Computed values

HSE06 ΔSCF on r2SCAN geometries predicts that a Zn atom (with a share of the trapped electrons; neighbours O at 2.05, 2.05 and 2.08 Å; nearest metal Ga at 2.59 Å; 1.52 Å from the defect) at an O vacancy with one H 2.4 Å away (charge -1; as H on metal; the missing O was bonded to 1 Ga and 2 Zn; the metals nearest to the vacant site are Zn at 1.5 Å, Ga at 1.6 Å, Zn at 1.6 Å, Zn at 3.5 Å and Ga at 3.6 Å) in amorphous InGaZnO4 of low density (5.24 g/cm³) (remark: not checked against measurements; a learned potential made the glass; metals trap two of the electrons, and in HSE06 such forms are almost never as stable as charge +1; without the cell's charged background, about 0.2 eV higher per unit of positive charge) has a ΔBE(Zn 2p) relative to the Zn mean in the defect-free film of -0.18 eV.
rev-vdW-DF2//r2SCAN+rVV10 gives the ligand transfer F* + SiCl(CH3)3 → Cl* + SiF(CH3)3, which hands Cl to a top Sc atom (originally bonded to 5 F) on ScF3(100) at its fivefold site (1.62 nm² cell) (remark: not checked against measurements) a ΔE_ads before reaction (negative if bound) of -0.89 eV, an energy of the separated products relative to the separated reactants of -0.23 eV, a reaction energy to the adsorbed products, referenced to the separated reactants, excluding desorption of -0.94 eV and an E_des(product) of 0.71 eV.
r2SCAN gives chromium incorporated on the aluminum sublattice (CrAl) in Mo3Al (Pm-3n) (element-rich limits at μ_i = μ_i(pure element) or where a vacancy formation energy reaches zero, other compounds neglected) (remark: not checked against measurements) a Cr impurity formation energy in the Mo-rich limit, referenced to bulk Cr of 0.93 eV and a Cr impurity formation energy in the Al-rich limit, referenced to bulk Cr of 1.95 eV.
HSE06 predicts that the lanthanum-nitrogen pair (LaHf–NO) in o-HfO2 (Pca21) (minimum-energy configuration at every charge state) (remark: the supercell may bias an open shell's anisotropy; a charge isn't stable at this strain; not checked against measurements) has an E_form(ε_biax = -2%) − E_form(ε_biax = 0), (001) plane, q = +1, E_F = E_V of 514 meV.
harmonic transition-state theory on r2SCAN+rVV10//rev-vdW-DF2 predicts that SiH3CH3(ads) → SiH2CH3(ads) + H(ads) over Cp-precovered (1.9 per nm²) Ni/Si-terminated NiSi(111) (slab area 1.54 × 10⁻¹⁴ cm² per cell) (remark: the same calculation in rev-vdW-DF2 missed its lab check on clean surfaces' barriers; an adsorbed state may be short-lived) has a 200 °C forward rate constant, log10(k/s⁻¹) of 10.6, a 300 °C forward rate constant, log10(k/s⁻¹) of 10.6 and a 400 °C forward rate constant, log10(k/s⁻¹) of 10.6.
r2SCAN gives Hf segregant at the Ti-terminated Rh(111)/TiN(111) coincidence interface (one solute atom per 1.00 nm², with TiN strained -0.4% and -0.4% to fit a 16:13 surface-cell match at 13.9° rotation) (remark: not checked against measurements; an idealized interface, with no sites tried inside the TiN; the conductor would break within itself first) an E_seg^FS, solute from a bulk substitutional site in Rh to the TiN fracture surface (negative = binding) of 3.81 eV.
r2SCAN ΔSCF on r2SCAN+rVV10 geometries gives a Hf atom (in C6H18HfN3; bonded to 3 N, and to S of the surface) of the adsorbed product of the step S-H* + Hf(NMe2)4 → S-Hf(NMe2)3* + HNMe2 on (2×1)-reconstructed Ge(100) surface with one Ge–SH and one Ge–H per dimer, all Ge–SH on the same side of the row (coverage = 0.78/nm2) (remark: not checked against measurements; the product may have lower forms; less sure for a transition metal in a compound) a Hf 4f7/2 binding energy shift relative to Hf bonded to 4 N in gas-phase Hf(NMe2)4 of 0.01 eV, an initial-state contribution to the Hf 4f7/2 core-level shift relative to Hf bonded to 4 N in gaseous Hf(NMe2)4 of 1.25 eV and a final-state (screening) contribution to the Hf 4f7/2 core-level shift relative to Hf bonded to 4 N in gaseous Hf(NMe2)4 of -1.24 eV.
optB86b-vdW on r2SCAN geometries predicts that Sb on Zr's site in ZrN (Fm-3m) (remark: not checked against measurements) has a heat of solution of antimony (references: bulk Sb and bulk Zr) of 6.95 eV.
TASK on r2SCAN+rVV10 geometries predicts that (001)-oriented polar orthorhombic Hf0.5Zr0.5O2 (space group Pca2_1) between short-circuited (110)-oriented tungsten electrodes (8-cation-plane ordered-alloy film, bcc W electrodes strained to the film's in-plane lattice, abrupt monodomain model, P referenced to cubic fluorite, top electrode's interfacial plane replaced by Ta, polarization directed away from the top interface) (remark: the same calculation in HSE06 missed its lab check) has an electron barrier height for polarization directed away from the interface of 1.65 eV, an electron barrier height for polarization directed toward the interface of 2.39 eV, a hole barrier height for polarization directed away from the interface of 3.71 eV and a Φ_p (P pointing toward the interface) of 2.96 eV.
RPBE predicts that Ta at the coincidence boundary between Cu (001) and TiN (001) (one solute atom per 0.83 nm², with TiN strained 1.5% and 1.5% to fit a 13:9 surface-cell match at 33.7° rotation) (remark: the same calculation in r2SCAN missed its lab check; an idealized interface, with no sites tried inside the TiN) has a Δ(2γ_int) per solute atom in the Rice-Wang model, solute on the TiN fracture surface (negative = embrittling) of 4.25 eV.
HSE06 gives the germanium-hafnium pair (GeSi–HfSi) in beta-Si3N4 (total spin moment of 1 μB in the -1 charge state and 0 μB in the -2 charge state, with a metastable structure in the -1 charge state) (remark: it has rearranged away from the named sites; one charge is never the lowest (negative U)) a generalized coordinate change ΔQ, charge states -1/-2 of 15.67 amu^½ Å and a maximum atomic displacement between charge states -1 and -2 of 1.08 angstrom.
rev-vdW-DF2 gives the reaction PH2* → PH* + H* on Rh(100) (remark: this method missed its lab check; the saddle is mainly another motion than the bond's breaking) a forward barrier E_a,fwd, referenced to the adsorbed reactant of 0.03 eV.